| Formula | Case | Functional | Remark | Isotropic ¹³⁹La hyperfine coupling a [MHz] | Axial ¹³⁹La hyperfine coupling b (A∥ = a + 2b) [MHz] |
|---|---|---|---|---|---|
| hexagonal lanthanum(III) oxide | F substitutional on O next to a Ge substitutional on La, charge +1, spin 1/2, on the O site with 6 La at a mean 2.73 Å, about Cs symmetry, nucleus: La with 6 O at 2.33 to 2.69 Å and 1 F at 2.69 Å, 3.97 Å from the atom with the most spin, mean of 2 alike | DD-PBE0 on HSE06 geometries | this charge is never the stable one; the isotropic part lacks core polarization | 15.5 | 1.74 |